Computed values

the reaction CH3CH2CHC* → CH3CHCHC* + H* on Ru(0001); harmonic transition-state theory on RPBE//rev-vdW-DF2; log10 of the forward rate constant in s⁻¹ (200 °C) 5.3; log10 of the forward rate constant in s⁻¹ (300 °C) 6.6; log10 of the forward rate constant in s⁻¹ (400 °C) 7.6; log10 of the backward rate constant in s⁻¹ (300 °C, per site at unit coverages) 6.4